Simulation summary

1. gaseous IrF(CO)2⁻, doublet, anion of: dicarbonylfluoroiridium: ωB97X-D3(BJ) Hirshfeld partial charge on iridium -0.09 e, Hirshfeld partial charge on fluorine -0.41 e, minimum Hirshfeld fragment charge of one carbonyl ligand -0.27 e, highest sum of the C and O Hirshfeld charges within one carbonyl ligand -0.23 e, Hirshfeld spin population on the Ir atom 0.56, Hirshfeld spin population on the F atom 0.06
2. gaseous IrO⁺, quintet, cation of: iridium monoxide: ωB97X-D3(BJ) Hirshfeld partial charge on iridium 1.02 e, Hirshfeld partial charge on oxygen -0.02 e, Hirshfeld spin population on the Ir atom 2.90, Hirshfeld spin population on the O atom 1.10
3. gaseous IrO2(OH)2⁺, singlet, cation of: dihydroxodioxoiridium: ωB97X-D3(BJ) Hirshfeld partial charge on iridium 1.00 e, Hirshfeld charge per terminal O on the central Ir atom -0.07 e, lowest Hirshfeld charge on a single hydroxo ligand 0.07 e, most positive Hirshfeld partial charge on a single hydroxide ligand 0.08 e
4. gaseous IrH(CO)3, name: tricarbonylhydridoiridium: ωB97X-D3(BJ) Hirshfeld partial charge on iridium -0.07 e, Hirshfeld partial charge on hydrogen -0.07 e, minimum Hirshfeld fragment charge of one carbonyl ligand 0.01 e, highest sum of the C and O Hirshfeld charges within one carbonyl ligand 0.07 e
5. gaseous IrCp(PF3)⁺, doublet, cation of: (cyclopentadienyl)(trifluorophosphine)iridium: ωB97X-D3(BJ) Hirshfeld partial charge on iridium 0.27 e, charge on the Cp moiety from Hirshfeld population analysis 0.48 e, Hirshfeld charge on the PF3 ligand 0.25 e, Hirshfeld spin population on the Ir atom 0.64, Cp spin population (Hirshfeld) 0.27, Hirshfeld spin population on the trifluorophosphine ligand 0.08
6. gaseous Ir(C5Me5)(CO)⁺, doublet, cation of: carbonyl(pentamethylcyclopentadienyl)iridium: ωB97X-D3(BJ) Hirshfeld partial charge on iridium 0.28 e, Hirshfeld charge on the pentamethylcyclopentadienyl ligand 0.63 e, Hirshfeld partial charge on the carbonyl (CO) ligand 0.08 e, Hirshfeld spin population on the Ir atom 0.54, Hirshfeld spin population on the pentamethylcyclopentadienyl ligand 0.32, integrated spin density on the CO ligand (Hirshfeld partitioning) 0.14
7. gaseous IrCp(C2H4)(CO)⁻, doublet, anion of: carbonyl(cyclopentadienyl)(ethylene)iridium: ωB97X-D3(BJ) (remark: the ion is at best metastable) Hirshfeld partial charge on iridium 0.09 e, charge on the Cp moiety from Hirshfeld population analysis -0.38 e, ethylene ligand charge (Hirshfeld) -0.32 e, Hirshfeld partial charge on the carbonyl (CO) ligand -0.40 e, Hirshfeld spin population on the Ir atom 0.29, Cp spin population (Hirshfeld) 0.12
8. gaseous IrCl(PF3)2⁻, doublet, anion of: chlorobis(trifluorophosphine)iridium: ωB97X-D3(BJ) Hirshfeld partial charge on iridium -0.23 e, Hirshfeld partial charge on chlorine -0.39 e, Hirshfeld charge on each trifluorophosphine ligand -0.19 e, Hirshfeld spin population on the Ir atom 0.58, Hirshfeld spin population on the Cl atom 0.10, Hirshfeld spin population on each trifluorophosphine ligand 0.16
9. gaseous IrF2(OH)⁺, doublet, cation of: difluoro(hydroxo)iridium: ωB97X-D3(BJ) Hirshfeld partial charge on iridium 0.87 e, Hirshfeld charge on each F atom -0.02 e, Hirshfeld charge on the OH ligand 0.17 e, Hirshfeld spin population on the Ir atom 0.79, Hirshfeld ρs per F atom 0.12, Hirshfeld spin population of the OH ligand -0.03
10. gaseous Ir(C2H4)2⁻, singlet, anion of: bis(ethylene)iridium: ωB97X-D3(BJ) Hirshfeld partial charge on iridium -0.14 e, Hirshfeld charge on each ethylene ligand -0.43 e
11. gaseous IrH(CO)⁺, doublet, cation of: carbonylhydridoiridium: ωB97X-D3(BJ) Hirshfeld partial charge on iridium 0.69 e, Hirshfeld partial charge on hydrogen 0.07 e, Hirshfeld partial charge on the carbonyl (CO) ligand 0.24 e, Hirshfeld spin population on the Ir atom 0.99, Hirshfeld spin population on the H atom 0.00, integrated spin density on the CO ligand (Hirshfeld partitioning) 0.01
12. gaseous IrO2Cl2⁺, singlet, cation of: dichlorodioxoiridium: ωB97X-D3(BJ) Hirshfeld partial charge on iridium 0.85 e, Hirshfeld charge on each O atom -0.05 e, Hirshfeld charge on each Cl atom 0.13 e
13. gaseous Ir(allyl)(CO)2⁺, doublet, cation of: (allyl)dicarbonyliridium: ωB97X-D3(BJ) Hirshfeld partial charge on iridium 0.35 e, net Hirshfeld charge on the allyl ligand 0.29 e, net charge on each carbonyl ligand from Hirshfeld population analysis 0.18 e, Hirshfeld spin population on the Ir atom 0.97, Hirshfeld spin population on the allyl ligand 0.02, Hirshfeld spin population on each CO ligand 0.01
14. gaseous IrCl3(OH)⁺, singlet, cation of: trichloro(hydroxo)iridium: ωB97X-D3(BJ) Hirshfeld partial charge on iridium 0.61 e, minimum Hirshfeld charge on a single Cl atom 0.04 e, highest net charge on an individual chlorine atom from Hirshfeld population analysis 0.13 e, Hirshfeld charge on the OH ligand 0.09 e
15. gaseous IrHF3⁻, triplet, anion of: trifluorohydridoiridium: ωB97X-D3(BJ) Hirshfeld partial charge on iridium 0.13 e, Hirshfeld partial charge on hydrogen -0.12 e, minimum Hirshfeld charge on a single F atom -0.44 e, highest net charge on an individual fluorine atom from Hirshfeld population analysis -0.28 e, Hirshfeld spin population on the Ir atom 1.62, Hirshfeld spin population on the H atom 0.00
16. gaseous IrCl⁻, quartet, anion of: iridium monochloride: ωB97X-D3(BJ) (remark: a ground state's spin is unsure) Hirshfeld partial charge on iridium -0.54 e, Hirshfeld partial charge on chlorine -0.46 e, Hirshfeld spin population on the Ir atom 2.81, Hirshfeld spin population on the Cl atom 0.20
17. gaseous IrCp(C4H6)⁻, doublet, rearranged, anion of: (butadiene)(cyclopentadienyl)iridium: ωB97X-D3(BJ) (remark: the ion is at best metastable) Hirshfeld partial charge on iridium 0.01 e, Hirshfeld spin population on the Ir atom 0.73
18. gaseous Ir(acac)⁺, doublet, cation of: (acetylacetonato)iridium: ωB97X-D3(BJ) Hirshfeld partial charge on iridium 0.68 e, Hirshfeld partial charge on the acetylacetonate (acac) group 0.32 e, Hirshfeld spin population on the Ir atom 0.99, Hirshfeld spin population on the acetylacetonato ligand 0.01
19. gaseous IrMeF2, name: difluoro(methyl)iridium: ωB97X-D3(BJ) Hirshfeld partial charge on iridium 0.40 e, q_Hirshfeld(CH₃) 0.03 e, Hirshfeld charge on each F atom -0.21 e, Hirshfeld spin population on the Ir atom 1.59, Hirshfeld spin on the Me ligand 0.01, Hirshfeld ρs per F atom 0.20
20. gaseous IrCp(CO)(NMe3)⁻, doublet, in loosely held pieces, anion of: carbonyl(cyclopentadienyl)(trimethylamine)iridium: ωB97X-D3(BJ) Hirshfeld partial charge on iridium -0.11 e, Hirshfeld spin population on the Ir atom 0.64
21. gaseous Ir(Me-amd)(cod)⁺, doublet, cation of: (1,5-cyclooctadiene)(N,N'-dimethylacetamidinato)iridium: ωB97X-D3(BJ) Hirshfeld partial charge on iridium 0.37 e, Hirshfeld charge on the N,N'-dimethylacetamidinato ligand 0.27 e, Hirshfeld charge on the 1,5-cyclooctadiene ligand 0.35 e, Hirshfeld spin population on the Ir atom 0.72, Hirshfeld spin population on the N,N'-dimethylacetamidinato ligand 0.23, Hirshfeld spin population on the 1,5-cyclooctadiene ligand 0.04
22. gaseous Ir(MeCp)(C2H4), name: (ethylene)(methylcyclopentadienyl)iridium: ωB97X-D3(BJ) Hirshfeld partial charge on iridium 0.14 e, net Hirshfeld charge on the C₅H₄Me ligand 0.06 e, ethylene ligand charge (Hirshfeld) -0.20 e
23. gaseous IrMe(CO), name: carbonyl(methyl)iridium: ωB97X-D3(BJ) Hirshfeld partial charge on iridium 0.11 e, q_Hirshfeld(CH₃) -0.05 e, Hirshfeld partial charge on the carbonyl (CO) ligand -0.06 e
24. gaseous Ir(allyl)(CO)3⁺, doublet, cation of: (allyl)tricarbonyliridium: ωB97X-D3(BJ) Hirshfeld partial charge on iridium 0.23 e, net Hirshfeld charge on the allyl ligand 0.26 e, minimum Hirshfeld fragment charge of one carbonyl ligand 0.16 e, highest sum of the C and O Hirshfeld charges within one carbonyl ligand 0.18 e, Hirshfeld spin population on the Ir atom 0.68, Hirshfeld spin population on the allyl ligand 0.09
25. gaseous IrMe(CO)4⁻, doublet, anion of: tetracarbonyl(methyl)iridium: ωB97X-D3(BJ) Hirshfeld partial charge on iridium 0.00 e, q_Hirshfeld(CH₃) -0.23 e, minimum Hirshfeld fragment charge of one carbonyl ligand -0.36 e, highest sum of the C and O Hirshfeld charges within one carbonyl ligand -0.13 e, Hirshfeld spin population on the Ir atom 0.17, Hirshfeld spin on the Me ligand 0.06
26. gaseous Ir(C5Me5)(C2H4)2, name: bis(ethylene)(pentamethylcyclopentadienyl)iridium: ωB97X-D3(BJ) Hirshfeld partial charge on iridium 0.20 e, Hirshfeld charge on the pentamethylcyclopentadienyl ligand 0.08 e, Hirshfeld charge on each ethylene ligand -0.14 e
27. gaseous Ir(PF3)4⁻, singlet, anion of: tetrakis(trifluorophosphine)iridium: ωB97X-D3(BJ) Hirshfeld partial charge on iridium -0.35 e, Hirshfeld charge on each trifluorophosphine ligand -0.16 e
28. gaseous Ir(EtCp)(CO), name: carbonyl(ethylcyclopentadienyl)iridium: ωB97X-D3(BJ) (remark: a ground state's spin is unsure) Hirshfeld partial charge on iridium 0.02 e, Hirshfeld partial charge on the C5H4Et ligand 0.05 e, Hirshfeld partial charge on the carbonyl (CO) ligand -0.08 e, Hirshfeld spin population on the Ir atom 1.39, Hirshfeld spin population on the ethylcyclopentadienyl ligand 0.40, integrated spin density on the CO ligand (Hirshfeld partitioning) 0.21
29. gaseous Ir(NH2)3⁻, doublet, anion of: triamidoiridium: ωB97X-D3(BJ) Hirshfeld partial charge on iridium -0.09 e, least positive Hirshfeld partial charge on an amido (NH2) ligand -0.31 e, highest Hirshfeld charge on an NH2 ligand -0.29 e, Hirshfeld spin population on the Ir atom 0.74, minimum Hirshfeld fragment spin population ρs among the NH₂ ligands 0.04, max. Hirshfeld spin on one NH2 ligand 0.11
30. gaseous Ir(dmae)2⁻, singlet, anion of: bis(2-dimethylaminoethoxo)iridium: ωB97X-D3(BJ) (remark: more diffuse functions might bind the anion more; the ion is at best metastable) Hirshfeld partial charge on iridium -0.12 e, Hirshfeld charge on each 2-dimethylaminoethoxo ligand -0.44 e
31. gaseous IrCl(CO)3⁺, doublet, cation of: tricarbonylchloroiridium: ωB97X-D3(BJ) Hirshfeld partial charge on iridium 0.32 e, Hirshfeld partial charge on chlorine -0.04 e, minimum Hirshfeld fragment charge of one carbonyl ligand 0.21 e, highest sum of the C and O Hirshfeld charges within one carbonyl ligand 0.25 e, Hirshfeld spin population on the Ir atom 0.77, Hirshfeld spin population on the Cl atom 0.19
32. gaseous Ir(allyl)2, name: bis(allyl)iridium: ωB97X-D3(BJ) Hirshfeld partial charge on iridium 0.15 e, Hirshfeld charge on each allyl ligand -0.08 e, Hirshfeld spin population on the Ir atom 0.83, Hirshfeld spin population on each allyl ligand 0.09